Computed values

At the r²SCAN+rVV10 level, NaV$_{2}$O$_{4}$ (space group C2/c) shows a μ$_{spin}$(V) of 1.15 μB.

At the LAK level, Cu$_{3}$Mg(OH)$_{6}$Cl$_{2}$ (space group P$\bar{3}$m1) shows a theoretical band gap of 1.6 eV.